{"formula": "tetragonal Cr3Ti5N8", "sg": "P4mm", "xc": "PBEsol", "density of states N(E) averaged over approximately EF ± 0.4 eV [states/eV per atom]": 0.493, "near-EF spin polarization [%]": 16.84, "Hill shear modulus [GPa]": 176.2, "modulus of elasticity (Hill average) [GPa]": 437.9, "elastic stiffness constant C11 [GPa]": 516.4, "elastic stiffness constant C12 [GPa]": 202.1}
{"formula": "Al7Mg2Ca3", "case": "(100) film, about 14 Å thick (on the ordered crystal's own axes), with Sn for the outermost Al", "xc": "PBEsol", "theoretical energy gap [eV]": 0.00}
{"formula": "rhombohedral AgNiPt2", "sg": "R-3m", "case": "(11-20)-oriented surface, 4.1 Å film", "xc": "PBEsol", "theoretical energy gap [eV]": 0.00}
{"formula": "CuIr2Nb", "case": "(100) film, about 8 Å thick ({110} on the underlying tetragonal axes)", "xc": "vdW-DF3-opt1", "vacuum work function [eV]": 4.85}